{"formula": "Mg3TeSe2", "sg": "R3m", "xc": "an optimally tuned hybrid with spin-orbit coupling", "calculated energy gap [eV]": 3.3}